Calculated properties

Y3MgNi8 (R3m) by DFT-r2SCAN -> Fermi-level DOS projected onto Y 4d orbitals (per eV per Y atom) 0.28, Fermi-level DOS projected onto Ni 3d orbitals (per eV per Ni atom) 0.63